Formula & Symmetry & System & Method & Remark & Result \\
\hline
conversion of adsorbed C2H5 and adsorbed oxygen into adsorbed C2H4 and adsorbed OH on Ni(111) & - & - & optB88-vdW//rev-vdW-DF2 & the same calculation in rev-vdW-DF2 missed its lab check & energy barrier measured from the isolated adsorbed reactants 1.03 eV \\
freestanding HfO2 membrane with (001) faces and 7 cation layers, derived from the monoclinic P21/c polymorph & - & adsorbate-free & one-shot HSE06 on r2SCAN+rVV10 orbitals and geometries & not checked against measurements & specific surface energy (mean of both faces) 1.62 J/m²; relative energy ΔE referenced to monoclinic P21/c bulk 380.9 meV per cation \\
bimolecular gas-phase exchange WOCl4 + SiH(CH3)3 → WH(O)Cl3 + SiCl(CH3)3 & - & - & PBE0-D3(BJ)//ωB97X-D3(BJ) & not checked against measurements & enthalpic barrier at 298 K from infinitely separated reactants along the singlet reaction path 44.2 kJ/mol \\
bare (100) face of TiN & - & reaction [C2F3O2]* + MoCl5 → Cl* + [C2F3O2]MoCl4* at a full inhibitor layer of CF3COOH (bound by CF3COOH → C2O2F3* + ½ H2; 5.6 per nm²), less one molecule per cell,, supercell area 1.78 nm², p_gas = 10 Pa & transition-state theory on rev-vdW-DF2//r2SCAN+rVV10 & not checked against measurements; from a constrained structure, not a true saddle; with estimated vibrations & base-10 logarithm of the unimolecular rate constant from the adsorbed state in s⁻¹ at 400 °C -6.1 \\
Ti substituting for one Ni atom at a depth of 2.1 Å in Al/Ni-terminated NiAl(110) & - & - & BEEF-vdW on rescaled rev-vdW-DF2 geometries & the same calculation in rev-vdW-DF2 missed its lab check on pure metals & substitution energy of Ti for Ni relative to solid Ti and ferromagnetic bulk Ni 1.41 eV; E_segr from a like site at 4.2 Å depth to this site (negative if exothermic) -0.17 eV \\
lone vanadium atom on a free-standing one-layer 1T-HfSe2 membrane with two Se vacancies, one in each face and as near each other as possible & - & - & r2SCAN+rVV10 & this method missed its lab check; the empty opening is metastable & adsorption energy at the most stable site, relative to the isolated atom (positive = bound) 3.85 eV; energy of the V atom at its global minimum site, bulk V as reference 1.06 eV; ΔE_min (ref. adatom on pristine sheet) -0.85 eV \\
beta-Ga2O3 & C2/m & Al on Ga's site next to interstitial O, charge -1, spin 1/2, on the Ga site with 6 O at a mean 2.00 Å, about C1 symmetry, nucleus: O with 1 Al at 1.81 Å and 2 Ga at 1.88 to 1.93 Å, 2.12 Å from the atom with the most spin & DD-PBE0 on HSE06 geometries & this charge is never the stable one & a_iso(¹⁷O) -58.1 MHz; oxygen-17 anisotropic hyperfine constant b, defined by A∥ = a + 2b -30.8 MHz; ¹⁷O nuclear quadrupole coupling e²Qq/h 2.98 MHz; Voronoi spin population of the atom 0.168 electrons \\
gas-phase reaction MoOF4 + Si(OSiH3)3 → MoOF3 + SiF(OSiH3)3 & - & second reactant: a molecular model of an E′ centre, which is a threefold Si with an unpaired electron; surface modeled: silica & ωB97X-D3(BJ) & - & net atomic charge of Mo in the first product by Hirshfeld partitioning 1.05 e; Si-F bond length in the second product (bond formed by the reaction) 1.58 Å; Si–F Mayer bond order in the second product (new bond) 1.22; Hirshfeld charge of the reaction-site Si atom in the second product 0.63 e \\
aqueous [Ba(C4H4O6)(H2O)7] & - & distorted bicapped square antiprismatic, singlet, ligand bound by 2 alcohol OH and 1 carboxyl O, protonated at coordinated alcohol O ×2; ligand, in any protonation state: L-tartrate & ωB97M-V/SMD//B3LYP-D4 with no outer waters & - & lowest Wiberg bond order from Ba to the ligand's alcohol OH 0.03; highest Wiberg bond order from Ba to the ligand's alcohol OH 0.04; minimum barium–water Wiberg bond index 0.03; max Wiberg BO for Ba–aqua bonds 0.04 \\
S at the coincidence interface of Cu(111) with bcc Ta(110) & - & most stable site, one solute atom per 0.78 nm², matched at 14:10 surface cells, rotated by 10.2°, Ta strained by 3.1% and -2.7% & r2SCAN meta-GGA & an idealized interface, with no sites tried inside the Ta & nearest Ta neighbor distance of the S solute 2.28 Å; nearest Cu neighbor distance of the S solute 2.40 Å; Bader charge of the S solute -1.48 e; Voronoi polyhedral volume of the S solute atom 12.9 Å3 \\
gas-phase reaction [In(NEtMe)]2 → 2 In(NEtMe) & - & - & r2SCAN-D4//PBE0-D3(BJ) & not checked against measurements & 298 K dissociation enthalpy 115.1 kJ/mol \\
amorphous multicomponent oxide with In, Ga and Zn cations in a mole ratio of 3:2:1 & - & In atom (bonded to 5 O; to 6 O without the defect; 2.59 Å from the defect) at an O vacancy (charge +2; the missing O was bonded to 4 In; nearest metals In at 2.4 Å, In at 2.6 Å, In at 2.6 Å, In at 2.7 Å and Ga at 3.8 Å) & r2SCAN meta-GGA & not checked against measurements; a learned potential made the glass; without the cell's charged background, about 0.2 eV higher per unit of positive charge; with the core hole its sign may differ & ΔE_B(In 1s, initial state) with respect to the pristine-film In average 0.08 eV; initial-state In 1s core-level binding energy shift relative to the same atom in the defect-free structure 0.20 eV \\
interstitial K in amorphous WO3 & - & E_F at midgap & DD-PBE0 on r2SCAN geometries & not checked against measurements; a learned potential made the glass & lowest-energy charge state 1 e \\
homogeneous gas reaction in which Ru(C6H6) oxidatively adds NH3 to afford RuH(C6H6)(NH2) & - & - & PW6B95-D3(BJ)//ωB97X-D3(BJ) (ωB97X-V for some structures) & the same calculation in ωB97M-V missed its lab check on activation energies & Δ‡H at 298 K (triplet PES, referenced to separated reactants) 16.1 kJ/mol \\
gas-phase dissociation MoCp2(OH)2⁺ → MoCp(OH)2 + Cp⁺ & - & - & ωB97M-V//ωB97X-D3(BJ) & not checked against measurements; a ground state's spin is unsure & ΔE of dissociation at 0 K 4.47 eV \\
gas-phase dissociative electron attachment e⁻ + HCOOMe → OCH3 + HCO⁻ & - & parent molecule: methyl formate & r2SCAN-D4//ωB97X-D3(BJ) & not checked against measurements & thermochemical reaction threshold ΔE(0 K) 3.82 eV \\